First-principles data

* SrTaF7 in P21/m, (010) surface, 7.2 Å film: DFT (PBEsol) IP 9.34 eV